Computed values

- ordered Sn0.25Si0.75 [P-4m2]: PBEsol compression modulus 76 GPa
- Hf2WCN2 [P3m1]: PET-MAD-S 1.6 (machine-learned potential) compression modulus 274 GPa
- rock-salt NaCl [Fm-3m]: PBE compression modulus 24 GPa; vs measured: bulk modulus 24.1 GPa
- Na4H3Cl [Pm-3m]: PBE compression modulus 23 GPa
- TiNbN2 [P-6m2]: PBEsol compression modulus 303 GPa
- InBPSb [R3m], +1.5% biaxial strain in the (0001) plane: PBEsol compression modulus 69 GPa
- WRu2Ag [Fm-3m]: PET-MAD-S 1.6 (machine-learned potential) compression modulus 299 GPa
- K2PdC2 [P-3m1]: PBEsol compression modulus 38 GPa
- NbRh3 [Pm-3m]: PBE compression modulus 254 GPa
- breithauptite (NiSb) [P63/mmc]: PET-OMAD-S (machine-learned potential) compression modulus 114 GPa
- HfMoVC2 [R3m]: SevenNet-0 (machine-learned potential) compression modulus 244 GPa
- pyrite-type palladium diarsenide: PET-OMAD-S (machine-learned potential) compression modulus 119 GPa
- PbSnSe2 [R-3m]: PET-OMAD-S (machine-learned potential) compression modulus 46 GPa
- YAg2 [I4/mmm]: PBEsol compression modulus 88 GPa
- sodium yttrium sulfide [R-3m]: PBEsol compression modulus 49 GPa
- powellite (calcium molybdenum oxide): PET-OMAD-S (machine-learned potential) compression modulus 81 GPa; vs measured: bulk modulus 83 GPa